DFT results

HSE06 predicts that In2Ga2SbAs3 (space group C2, #5) has an electron band mass of 0.03 m₀.